We ran r²SCAN on InAlP2 (P-4m2) with 1.56% of the P sites occupied by Se (3.4×10²⁰ cm⁻³) (ordered alloy, periodic array of neutral dopants, at the undoped r2SCAN lattice, site symmetry mm2) (remark: not checked against measurements) and found that its interatomic distance from Se averaged over its first nearest neighbors (1NN) is 2.625 Å, its d_min(Se–NN) is 2.528 Å, its maximum nearest-neighbour distance of Se is 2.723 Å, its Se displacement from the substitutional site is 0.01 Å and its mean NN distance d_NN of the replaced atom (undoped host) is 2.463 Å.